DFT results

## alpha-elemental tin, +2% uniaxial strain along [111], other dimensions held
GFN1-xTB (tight binding) results
energy relative to the unstrained cell: 4.268 meV/atom
uniaxial stress, positive in tension: 1.886 GPa

## fluorite CdF2 in Fm-3m, +0.8% biaxial strain in the (001) plane
DFT (LDA) results
energy relative to the unstrained cell: 0.847 meV/atom
mean in-plane stress, positive in tension: 1.696 GPa

## zinc-blende GaP in F-43m, +1.6% biaxial strain in the (001) plane
PET-OMAD-S (machine-learned potential) results
energy relative to the unstrained cell: 3.637 meV/atom
mean in-plane stress, positive in tension: 1.823 GPa

## CaC2-I in I4/mmm, +1.5% uniaxial strain along [110]
PW91 results
energy relative to the unstrained cell: 0.882 meV/atom
uniaxial stress, positive in tension: 1.296 GPa

## zinc-blende AlAs in F-43m, +0.75% uniaxial strain along [111]
PET-MAD-S 1.6 (machine-learned potential) results
energy relative to the unstrained cell: 0.510 meV/atom
uniaxial stress, positive in tension: 0.942 GPa

## B2NAs in P-4m2, +2% biaxial strain in the (001) plane
r²SCAN+rVV10 results
energy relative to the unstrained cell: 10.10 meV/atom
mean in-plane stress, positive in tension: 8.427 GPa

## L10 AuCu in P4/mmm, no. 123, +0.5% biaxial strain in the (001) plane
EAM (force field) results
energy relative to the unstrained cell: 0.120 meV/atom
mean in-plane stress, positive in tension: 0.258 GPa

## tetragonal Bi2O2Se (bismuth oxyselenide) in I4/mmm, no. 139, +2.25% biaxial strain in the (001) plane
PET-OMAD-S (machine-learned potential) results
energy relative to the unstrained cell: 13.90 meV/atom
mean in-plane stress, positive in tension: 4.786 GPa

## cubic Pt (platinum) in Fm-3m, no. 225, +4.5% uniaxial strain along [110], other dimensions held
MACE-MPA-0 (machine-learned potential) results
energy relative to the unstrained cell: 27.18 meV/atom
uniaxial stress, positive in tension: 11.51 GPa

## tetragonal ordered Ga0.5Al0.5Sb in P-4m2, no. 115, -1.2% biaxial strain in the (001) plane
PET-OMAD-S (machine-learned potential) results
energy relative to the unstrained cell: 1.983 meV/atom
mean in-plane stress, positive in tension: -0.932 GPa

## rutile-type ruthenia, +1.5% uniaxial strain along [110]
GFN1-xTB (tight binding) results
energy relative to the unstrained cell: 1.911 meV/atom
uniaxial stress, positive in tension: 3.012 GPa

## AlB2-type niobium diboride, +2% uniaxial strain along [11-20], other dimensions held
PET-MAD-S 1.6 (machine-learned potential) results
energy relative to the unstrained cell: 4.677 meV/atom
uniaxial stress, positive in tension: 7.949 GPa